Within ωB97M-V//r2SCAN+rVV10, the etch reaction NiCl2(s) + 2 C2H6(g) → Ni(C2H5)2(g) + 2 HCl(g) of bulk NiCl2 (R-3m) (remark: only r2SCAN+rVV10 has a lab check's verdict) is found to have a total reaction energy per atom removed of 6.01 eV.
The reaction Al* + 3 F* + CH4(g) → Al vacancy + AlF2(CH3)(g) + HF(g) at a top Al atom (originally bonded to 5 F) on α-AlF3(01-12) at the pentacoordinated surface site (1.92 nm² cell) was studied in rev-vdW-DF2//r2SCAN+rVV10 (remark: r2SCAN+rVV10 missed its lab check on which materials etch), where its total reaction energy per atom removed equals 6.43 eV.
Within RPBE//r2SCAN+rVV10, the reaction Al* + 3 F* + 2 C2H6(g) → Al vacancy + AlF(C2H5)2(g) + 2 HF(g) at a top Al atom (originally bonded to 3 F and 3 O) on fluorinated alpha-Al2O3(0001), 10.2 F/nm² (in a rebuilt form of the surface, 1.37 nm² cell) (remark: r2SCAN+rVV10 missed its lab check on which materials etch; the starting site has a lower form; the surface has many rebuilt forms, and lower ones may exist) is found to have a total reaction energy per atom removed of 6.64 eV.
Within rev-vdW-DF2//r2SCAN+rVV10, the reaction Ga* + 3 F* + 3 Hhfac(g) → Ga vacancy + Ga(hfac)3(g) + 3 HF(g) at a top Ga atom (originally bonded to 5 F) on 5-coordinated surface site of GaF3 (01-12) (2.01 nm² cell) (remark: r2SCAN+rVV10 missed its lab check on which materials etch) is found to have a total reaction energy per atom removed of 2.54 eV.
The reaction Zr* + 4 F* + 2 Hhfac(g) → Zr vacancy + ZrF2(hfac)2(g) + 2 HF(g) at a top Zr atom (originally bonded to 6 F) on ZrF4 (β polymorph), (-111) surface (1.80 nm² cell) was studied in RPBE//r2SCAN+rVV10 (remark: r2SCAN+rVV10 missed its lab check on which materials etch), where its total reaction energy per atom removed equals 0.94 eV.
Within r2SCAN+rVV10, the reaction Zn* + 2 HCl(g) + 2 CO(g) → Zn vacancy holding 2 H + ZnCl2(CO)2(g) at a top Zn atom (originally bonded to 3 O) on bare wurtzite ZnO(10-10) (1.34 nm² cell) (remark: not checked against measurements) is found to have a total reaction energy per atom removed of -1.64 eV.
Within RPBE//r2SCAN+rVV10, the reaction Sc* + 3 F* + 2 HCl(g) → Sc vacancy + ScFCl2(g) + 2 HF(g) at a top Sc atom (originally bonded to 5 F) on 5-coordinated surface site of ScF3 (100) (1.62 nm² cell) (remark: r2SCAN+rVV10 missed its lab check on which materials etch; the vacancy's form may be peculiar to r2SCAN+rVV10) is found to have a total reaction energy per atom removed of 4.95 eV.
Within HSE06-D3(BJ)//r2SCAN+rVV10, the reaction Mg* + 2 Cl* + Hhfac(g) → Mg vacancy + MgCl(hfac)(g) + HCl(g) at a top Mg atom (originally bonded to 5 Cl) on MgCl2(10-14) (1.56 nm² cell) (remark: r2SCAN+rVV10 missed its lab check on which materials etch) is found to have a total reaction energy per atom removed of 2.82 eV.
The reaction La* + 3 F* + 2 NH3(g) → La vacancy + LaF3(NH3)2(g) at a top La atom (originally bonded to 9 F) on LaF3(0001) slab (1.33 nm² cell) was studied in HSE06-D3(BJ)//r2SCAN+rVV10 (remark: not checked against measurements), where its total reaction energy per atom removed equals 4.11 eV.
Within RPBE//r2SCAN+rVV10, the reaction Hf* + 4 F* + 4 Hhfac(g) → Hf vacancy + Hf(hfac)4(g) + 4 HF(g) at a top Hf atom (originally bonded to 6 F) on a-HfF4 (1.39 nm² cell) (remark: r2SCAN+rVV10 missed its lab check on which materials etch; one site of one small amorphous model) is found to have a total reaction energy per atom removed of 2.02 eV.
Within r2SCAN+rVV10, the etch reaction CuCl2(s) + HBr(g) → CuClBr(g) + HCl(g) of periodic bulk crystal of CuCl2 (C2/m) is found to have a total reaction energy per atom removed of 1.80 eV.
Within r2SCAN+rVV10, the reaction Y* + 3 HCl(g) + CO(g) → Y vacancy holding 3 H + YCl3(CO)(g) at a top Y atom (originally bonded to 5 O) on bare bixbyite Y2O3(111) (1.94 nm² cell) (remark: not checked against measurements) is found to have a total reaction energy per atom removed of -0.85 eV.
Within ωB97M-V//r2SCAN+rVV10, the reaction Al* + 3 F* + 3 HI(g) → Al vacancy + AlI3(g) + 3 HF(g) at a top Al atom (originally bonded to 4 F and 2 O) on amorphous AlOF (in a rebuilt form of the surface, 1.39 nm² cell) (remark: r2SCAN+rVV10 missed its lab check on which materials etch; one site of one small amorphous model) is found to have a total reaction energy per atom removed of 6.37 eV.
The reaction Hf* + 4 F* + 4 CH4(g) → Hf vacancy + Hf(CH3)4(g) + 4 HF(g) at a top Hf atom (originally bonded to 5 F and 1 O) on non-crystalline HfO2 with 6.7 F atoms per square nanometre (1.19 nm² cell) was studied in HSE06-D3(BJ)//r2SCAN+rVV10 (remark: r2SCAN+rVV10 missed its lab check on which materials etch; one patch of a glass that a learned potential made; the surface is metastable, as it has a lower form), where its total reaction energy per atom removed equals 13.33 eV.
Within RPBE//r2SCAN+rVV10, the etch reaction ZrF4(s) + 2 PMe3(g) → ZrF4(PMe3)2(g) of periodic bulk crystal of ZrF4 (C2/c) (remark: only r2SCAN+rVV10 has a lab check's verdict) is found to have a total reaction energy per atom removed of -0.28 eV.
The etch reaction CoCl2(s) + HCOOH(g) → CoCl(HCOO)(g) + HCl(g) of bulk CoCl2 (R-3m) was studied in HSE06-D3(BJ)//r2SCAN+rVV10 (remark: only r2SCAN+rVV10 has a lab check's verdict), where its total reaction energy per atom removed equals 2.60 eV.
The reaction In* + 3 F* + 2 SiCl4(g) → In vacancy + InFCl2(g) + 2 SiFCl3(g) at a top In atom (originally bonded to 3 O and 3 F) on F-covered bixbyite In2O3(111) with 3.4 F atoms per nm² (1.78 nm² cell) was studied in ωB97M-V//r2SCAN+rVV10 (remark: r2SCAN+rVV10 missed its lab check on which materials etch), where its total reaction energy per atom removed equals 4.32 eV.
Within RPBE//r2SCAN+rVV10, the reaction Co* + HCOOH(g) → Co(HCOO)(g) + 0.5 H2(g) at the added Co atom (originally bonded to 3 Co) on Co(0001) with an adatom (1.31 nm² cell) (remark: not checked against measurements) is found to have a total reaction energy per atom removed of 2.49 eV.
Within rev-vdW-DF2//r2SCAN+rVV10, the reaction Zr* + 4 F* + 2 CH3OH(g) → Zr vacancy + ZrF2(OCH3)2(g) + 2 HF(g) at a top Zr atom (originally bonded to already come out onto the surface, 6.4 Å from its site, and has 6 F) on fluorinated (-111) surface of monoclinic ZrO2 with 18.0 F atoms per nm² (in a rebuilt form of the surface, 1.33 nm² cell) (remark: r2SCAN+rVV10 missed its lab check on which materials etch; the surface has many rebuilt forms, and lower ones may exist; the surface is metastable, as it has a lower form) is found to have a total reaction energy per atom removed of 2.78 eV.
The etch reaction NiF2(s) + Hhfac(g) → NiF(hfac)(g) + HF(g) of periodic bulk crystal of NiF2 (P42/mnm) was studied in ωB97M-V//r2SCAN+rVV10 (remark: only r2SCAN+rVV10 has a lab check's verdict), where its total reaction energy per atom removed equals 2.72 eV.
Within ωB97M-V//r2SCAN+rVV10, the etch reaction NiO(s) + 2 HCOOH(g) → Ni(HCOO)2(g) + H2O(g) of bulk NiO (Fm-3m) (remark: only r2SCAN+rVV10 has a lab check's verdict; another spin state is close in energy) is found to have a total reaction energy per atom removed of 1.41 eV.
Within r2SCAN+rVV10, the reaction Zr* + 4 F* + HI(g) → Zr vacancy + ZrF3I(g) + HF(g) at a top Zr atom (originally bonded to already come out onto the surface, 6.4 Å from its site, and has 6 F) on fluorinated (-111) surface of monoclinic ZrO2 with 18.0 F atoms per nm² (in a rebuilt form of the surface, 1.33 nm² cell) (remark: this method missed its lab check on which materials etch; the surface has many rebuilt forms, and lower ones may exist; the surface is metastable, as it has a lower form) is found to have a total reaction energy per atom removed of 2.83 eV.
Within HSE06-D3(BJ)//r2SCAN+rVV10, the reaction Zn* + 2 F* + Al(CH3)3(g) → Zn vacancy + ZnF(CH3)(g) + AlF(CH3)2(g) at a top Zn atom (originally bonded to 5 F) on ZnF2(110) slab (1.65 nm² cell) (remark: r2SCAN+rVV10 missed its lab check on which materials etch) is found to have a total reaction energy per atom removed of 2.10 eV.
Within rev-vdW-DF2//r2SCAN+rVV10, the etch reaction Rh(s) + 2 HCl(g) + CO(g) → RhCl2(CO)(g) + H2(g) of Rh(s) (Fm-3m) (remark: only r2SCAN+rVV10 has a lab check's verdict) is found to have a total reaction energy per atom removed of 0.86 eV.